DFT results

Br4 Hg1 Tl2(0 0 1) surface (C2/m), 14.8 Å film
functional: DFT (PBEsol)
electron affinity: 3.75 eV

Br2 K4 O1(1 0 0) surface (I4/mmm), 5.1 Å film
functional: r2SCAN+D4
electron affinity: 1.07 eV

Ba1 Mg1 S2(1 0 0) surface (Pmmn), 12.5 Å film
functional: hybrid DFT (HSE06)
electron affinity: 1.80 eV

Bi2 O6 Zn1(11-20) surface (P-31m), 10.9 Å film
functional: DFT-LDA
electron affinity: 7.44 eV

Cl4 Cs2 I2 Te1(1 0 1) surface (I4/mmm), 6.3 Å film
functional: r2SCAN+D3(BJ)-ATM
electron affinity: 3.54 eV

I2 N2 S1 (P21/c), two-dimensional (2D) nanosheet, 1 layer
functional: r2SCAN+D3(BJ)
electron affinity: 3.82 eV

Pb4CdS5 (Immm), (100) surface, 8.2 Å film
functional: vdW-DF2
remark: doubtful: the cells may differ in a second way, such as a distortion that only some of them made, so their differences needn't come from the stated change
electron affinity: 3.85 eV

ordered CdS0.6Se0.2Te0.2(1 0 0) surface (Imm2), 6.4 Å film
functional: DFT (PBEsol)
electron affinity: 4.16 eV

Ni1 O4 Ta1(1 1 0) surface (I41md), 9.3 Å film
functional: r2SCAN+rVV10
electron affinity: 7.02 eV

Hf1 S1 Se1 (C2/c), two-dimensional (2D) nanosheet, 1 layer
functional: DFT-LDA
electron affinity: 5.30 eV

Pt3 S5 Se1 (Cm), two-dimensional (2D) nanosheet, 2 layers
functional: rev-vdW-DF2
remark: doubtful
electron affinity: 4.51 eV

Hf1 Mg3 N6 Ti2(0 1 0) surface (C2/m), 4.6 Å film
functional: DFT (PBEsol)
electron affinity: 4.08 eV

N3 Sc1 W1(0 1 0) surface (P21/m), 3.5 Å film
functional: optB88-vdW
electron affinity: 3.11 eV

ordered Cd0.5Zn0.5S0.75Te0.25(11-20) surface (R3m), 10.1 Å film
functional: hybrid DFT (HSE06)
electron affinity: 3.65 eV

BaPd2Ge (P63/mmc), (11-20) surface, 4.4 Å film
functional: hybrid DFT (HSE06)
remark: doubtful
electron affinity: 3.04 eV

Cd2Zn3S5 (C2), (100) surface, 8.8 Å film
functional: DFT (PBEsol)
electron affinity: 4.37 eV

Bi1 O6 Pb2 Ru1, (001)-oriented film, about 8 Å thick (on the ordered crystal's own axes), with Ba for the outermost Pb
functional: DFT (r2SCAN)
electron affinity: 1.95 eV

ordered Hf0.5Zr0.5S1.5Se0.5 (C2/m), two-dimensional (2D) nanosheet, 3 layers
functional: MGGAC
remark: doubtful
electron affinity: 5.45 eV

Al1 As3 In2(1 1 0) surface (C2221), 11.3 Å film
functional: DFT (r2SCAN)
electron affinity: 3.77 eV

monoclinic manganese metagermanate(0 0 1) surface, 10.3 Å film
functional: HISS
remark: not the ground state
electron affinity: 3.48 eV

tetragonal sodium alanate(1 0 1) surface, 13.5 Å film
functional: DFT-LDA
electron affinity: 1.54 eV

Mn2SnF6 (P-31m), (11-20) surface, 8.3 Å film
functional: DFT (r2SCAN)
electron affinity: 2.29 eV

Cl1 La1 Se1(1 0 0) surface (Pnma), 7.5 Å film
functional: hybrid DFT (HSE06)
electron affinity: 3.66 eV

Br4 Cl2 Pd1 Rb2(1 0 1) surface (I4/mmm), 17.6 Å film
functional: rev-vdW-DF2
electron affinity: 5.46 eV